{"formula": "Sn2O2Br", "sg": "I4/mmm", "xc": "r2SCAN+rVV10", "volume per atom [Å³ per atom]": 18}
{"formula": "AlCoYLaO6", "sg": "P21", "xc": "DFT (r2SCAN)", "net spin moment [Bohr magnetons per atom]": 0.0}
{"formula": "paracostibite (CoSbS)", "xc": "DFT (r2SCAN)", "ΔE_f [eV atom⁻¹]": -0.4}
{"formula": "Fe4Ni15Ge", "sg": "Cm", "case": "(001) surface", "xc": "DFT (r2SCAN)", "specific surface energy [J m-2]": 1.8}
{"formula": "CdCl2", "sg": "P42/mnm", "xc": "an optimally tuned hybrid (PBE-based, with a spin-orbit correction)", "excess of the minimum direct energy gap over E_g as predicted by the optimally tuned hybrid [eV]": 0.10}
{"formula": "HfLa2SrRb4O8", "sg": "Cmce", "xc": "r2SCAN+rVV10", "ΔE_f [eV atom⁻¹]": -2.8}
{"formula": "GaCr2O5", "sg": "Cmcm", "xc": "r2SCAN+rVV10", "volume per atom [Å³ per atom]": 11}
{"formula": "ordered Ge0.75Si0.25", "sg": "I-42d", "xc": "hybrid DFT (HSE06)", "ΔE_f [eV atom⁻¹]": 0.0}